First-principles data

Q: What does RPBE//r2SCAN+rVV10 give for the etch step (*Ge)SiCl3 + *Ge-Cl → *Ge-*Ge + SiCl4(g), where the two that stay were already bonded before the step (SiCl4 leaving, with a neighbour's Cl; once the site has reacted with 2 HCl) on (100) surface of Si0.5Ge0.5 in the 2×1 reconstruction with one Cl at each end of every dimer (at the Si atom initially coordinated to three Cl at 2.03, 2.03 and 2.04 Å and one Ge at 2.43 Å, breaking the 2.43 Å bond, 1.22 nm² supercell) (remark: r2SCAN+rVV10 missed its lab check on desorption; includes the strain of a crowded layer; may include the relief of strain in an etched pit; one random arrangement of the alloy)?
A: The reaction energy to separated products is -1.12 eV.